At the DFT (r2SCAN) level, CaAg2InF8 in P2/m shows an electrons per atom (filled shells, Ag 4d) of 9.6, a band centre from the Fermi level (filled shells, Ag 4d) of -1.66 eV, an electrons per atom (filled shells, In 5s) of 0.5, a band centre from the Fermi level (filled shells, In 5s) of -6.43 eV, an electrons per atom (filled shells, In 5p) of 0.5 and a band centre from the Fermi level (filled shells, In 5p) of -4.91 eV.
At the r2SCAN+rVV10 level, monoclinic Rb2NaZn2H5C4O14 in P2_1/c, #14 shows an electrons per atom (filled shells, C 2p) of 1.4, a band centre from the valence band top (filled shells, C 2p) of -6.06 eV, an electrons per atom (filled shells, O 2p) of 4.9 and a band centre from the valence band top (filled shells, O 2p) of -3.47 eV.
At the DFT (r2SCAN) level, MnNiPdAl in F-43m shows an electrons per atom (filled shells, Mn 3d) of 5.5, a band centre from the Fermi level (filled shells, Mn 3d) of -3.11 eV, an electrons per atom (filled shells, Ni 3d) of 8.9, a band centre from the Fermi level (filled shells, Ni 3d) of -2.09 eV, an electrons per atom (filled shells, Pd 4d) of 9.3 and a band centre from the Fermi level (filled shells, Pd 4d) of -4.16 eV.
According to DFT (r2SCAN), orthorhombic Zr3SiC in Cmcm, #63 has an electrons per atom (filled shells, Zr 4d) of 3.0, a band centre from the Fermi level (filled shells, Zr 4d) of -2.03 eV, an electrons per atom (filled shells, Si 3p) of 3.1, a band centre from the Fermi level (filled shells, Si 3p) of -2.52 eV, an electrons per atom (filled shells, C 2p) of 3.3 and a band centre from the Fermi level (filled shells, C 2p) of -2.94 eV.